Computed values

Task: estimate the r2SCAN result for URuSb in P-62m (remark: the magnetic order is undecided).
Answer: net moment 0.75 μB per atom